Calculated properties

compound; system; theory; remark; base-10 logarithm of the uptake rate on Cu(111) relative to SiOCH at 150 °C; base-10 logarithm of the uptake rate on Cu(111) relative to SiOCH at 250 °C; base-10 logarithm of the uptake rate on Cu(111) relative to SiOCH at 350 °C
bare Cu(111) versus methylated amorphous SiO2 (a model of SiOCH), with 2.8 Si-CH3 and 1.4 OH per nm²; "initial uptake of bis(cyclopentadienyl)ruthenium after the inhibitor aniline (100 Pa; a full layer wherever it stays), precursor at 10 Pa"; transition-state theory on optB88-vdW//r2SCAN+rVV10 (no better than guessing on published processes); "r2SCAN+rVV10 missed its lab check on sticking probabilities; first steps on ideal surfaces, not a film's selectivity; one patch of a glass that a learned potential made; the slab may have a lower form; this approach missed its lab check on selectivity; uptake on Cu(111) is rough; uptake on SiOCH is rough"; 11.2; 8.3; 6.5